First-principles data

At the rev-vdW-DF2 level, MoBr4 adsorbed on the Mo (321) facet shows a shortest bond from adsorbate Mo to surface Mo of 2.44 Å, a shortest bond from adsorbate Br to surface Mo of 2.66 Å and a longest Mo-Br bond length within the adsorbate of 2.83 Å.